Computed values

Within optB88-vdW//r2SCAN+rVV10, MoCl5 adsorbed on OH/H-terminated Si(100)-(2×1) (one of each per dimer, all OH on the same side of the dimer row) (cell footprint 1.18 nm²) (remark: not checked against measurements; a lower, reacted state exists; includes a surface proton's move) is found to have a molecular adsorption energy (negative if bound) of -1.71 eV.
Within optB88-vdW//r2SCAN+rVV10, the reaction [C5H4N]* + Mo(cht)(CO)3 → [C5H4N]Mo(cht)(CO)2* + CO (Mo(cht)(CO)3 = tricarbonyl(cycloheptatriene)molybdenum) at a full inhibitor layer of pyridine (bound by pyridine → C5H4N* + ½ H2; 4.5 per nm²), less one molecule per cell, on pristine (100) surface of TiN (cell footprint 1.78 nm²) (remark: not checked against measurements; a spectator ligand has slipped on or left its metal; its electronic state is in doubt) is found to have an activation barrier (from the adsorbed state) of 2.81 eV.